First-principles data

Task: estimate the r²SCAN on r²SCAN+rVV10 geometries result for a Mo atom (bonded to O and 4 Cl, and to O of the surface) of intact adsorbed MoOCl4 on clean anatase TiO₂(101) (at a coverage of 0.86/nm²) (remark: partly dissociated, with a bond stretched by over 18%; at best metastable, as a reacted form is lower; less sure, as electrons probably drifted into a level that the hole pulls down).
Answer: Mo Bader charge (core-hole state, incl. hole charge) 2.12 e and Bader electron gain ΔN of the adsorbate in response to core ionization (overestimates the transferred charge) 0.48